Computed values

Task: estimate the LDA (VWN) result for MoCl<sub>6</sub> in P-31m, no. 162 (at 1 gigapascals).
Answer: calculated electronic band gap 0.91 eV